Computed values

r²SCAN run on Cl₃O₆Sm₃W (P6₃/m, #176), (112̄0)-oriented surface finished: surface formation energy = 0.60 J/m2
Boltzmann equation in r2SCAN run on Cd2OS (I-42d) finished: coherence fraction κC/(κP + κC) at 300 K from r2SCAN BTE calculations = 2.51 %, κL,max/κL,min at 300 K (r2SCAN, BTE) = 1.09, lowest directional κL at 300 K (r2SCAN, phonon BTE) = 4.87 W m-1 K-1, ⟨Γ/ω⟩ (phonon BTE, r2SCAN, 300 K) = 1.26 %, lattice thermal conductivity (κxx + κyy + κzz)/3 at 300 K (r2SCAN, BTE) = 5.18 W m-1 K-1
r2SCAN+U run on Li2MnTi3O8 (P31c) finished: modulus of rigidity (G) = 56 GPa, elastic modulus = 146 GPa
Boltzmann equation in r2SCAN run on GeSi7 (P-43m) finished: coherence fraction κC/(κP + κC) at 300 K from r2SCAN BTE calculations = 0.37 %, κL,max/κL,min at 300 K (r2SCAN, BTE) = 1.00, lowest directional κL at 300 K (r2SCAN, phonon BTE) = 68.61 W m-1 K-1, r2SCAN average phonon linewidth-to-frequency ratio at 300 K = 0.3 %, directionally averaged lattice contribution to the thermal conductivity at 300 K (DFT, r2SCAN) = 68.61 W m-1 K-1
r2SCAN+rVV10 run on Ag₂HgSe₄Si (Pc, #7) finished: magnetization M = 0.00 μB/atom
r2SCAN, quasi-harmonic to first order run on CuMoTi₂ (Fm3̄m, #225) finished: mean linear thermal expansion coefficient at 300 K from r2SCAN = 8.4 ppm/°C, r2SCAN average linear TEC in the range 300–1000 K = 9.0 ppm/°C, Grüneisen γ (300 K, r²SCAN) = 1.56, (∂P/∂T)_V at 300 K (r2SCAN) = 4.11 MPa/K
r²SCAN run on AgAl₂Pr (R3̄m, #166), (022̄1)-oriented surface finished: work function = 3.49 eV
r2SCAN+rVV10 run on CuIn₂Se₄ (Fd3̄m, #227) finished: volume per atom = 23.7 Å³ per atom
HSE06 run on B₂O₆PbTi (R3̄, #148) finished: theoretical minimum direct energy gap = 4.16 eV, theoretical SOC-corrected band gap = 3.97 eV, theoretical density = 5.40 g/cm^3, energy relative to competing phases = 15 meV per atom
r²SCAN run on AgCu₂S₄Ta (P4̄2m, #111) finished: theoretical density = 4.93 g/cm^3, energy relative to competing phases = -10 meV per atom, E_coh = 4.49 eV/atom
r2SCAN with the coupling to phonons run on AgDyTl₂ (I4/mmm, #139) finished: electronic heat capacity coefficient γel (r2SCAN functional) = 4.90 mJ/(mol K²)
r²SCAN run on κ-phase CoHf₉W₄ finished: modulus of rigidity (G) = 60 GPa, elastic modulus = 160 GPa
HSE06+D3 run on CCl₂F₂ (R-12) (Fdd2, #43) finished: magnetization M = 0.00 μB/atom
r²SCAN run on Ag₃Mg₃Zn₈ (Pm3̄m, #221), spin-unpolarized finished: volume per atom = 18.1 Å³ per atom
r²SCAN run on Co₆FeGa₅ (Cmmm, #65) finished: volume per atom = 11.6 Å³ per atom
r²SCAN run on Ru3IrO8 (Immm) finished: red-green coordinate a* minus yellow-blue coordinate b* = 6.8